compound; symmetry; system; theory; remark; result
orthorhombic Cr1 Nb5; Cmmm; zirconium at the niobium position (site 2 of 3), 2.22% Zr-doped; SCAN+rVV10; doubtful; electronic DOS in a window of about ±0.4 eV centered on the Fermi energy 1.198 states/eV per atom
orthorhombic C3 Nb2 Zr1; Immm; -; DFT-PBEsol; -; V/N 11.5 Å^3/atom
PtNi2Cu3; Cm; (010) surface, 3.9 Å film; HSE03; -; "electronic DOS in a window of about ±0.2 eV centered on the Fermi energy 0.323 states/eV per atom; maximum local spin moment 1.133 Bohr magnetons"
monoclinic ordered Hf₀.₇₅Zr₀.₂₅S₁.₇₅Te₀.₂₅; Pm; neutral hydrogen in an interstitial position, 24 atoms/cell; r2SCAN+D3(BJ); -; maximum host-atom displacement 0.153 Å
(110) tetragonal Ni1 Ti2 W1 surface; P4/mmm; film thickness 10.9 Å; DFT-HSE06; -; electronic DOS in a window of about ±0.2 eV centered on the Fermi energy 0.714 states/eV per atom
cubic Al16 Pt7 Ti6; Fm3̄m; gallium at the aluminum position (13-fold site), 1 in every 16 substituted; DFT-PBEsol; -; electronic DOS in a window of about ±0.4 eV centered on the Fermi energy 0.338 states/eV per atom
orthorhombic Bi1 Ga1 O3; Pmc2₁; neutral oxygen-site vacancy (site 1 of 3), pure-element reservoirs, 30-atom supercell; DFT-r2SCAN; -; E_f 4.61 eV
tetragonal Al1 Pd6 Ta1; P4/mmm; neutral tantalum-on-aluminum antisite, pure-element reservoirs, 32-atom supercell; DFT-PBEsol; -; E_f 1.69 eV
tetragonal Hf1 Ni1 Y1; P4/nmm; neutral nickel-site vacancy, 24 atoms/cell; DFT-PBEsol; -; electronic DOS in a window of about ±0.4 eV centered on the Fermi energy 0.968 states/eV per atom
monoclinic Mg1 Pb2 Se4 Sn1; C2/m; -; DFT-PBEsol; -; elastic Debye temperature θD 225.9 K
(010) α-lithium azide surface; -; film thickness 6.6 Å; DFT-PBEsol; -; ionization energy 5.97 eV
TiCu2Al4; R3m; (11-20) surface, 5.6 Å film; r2SCAN+rVV10; -; surface energy per unit area 1.45 J/m2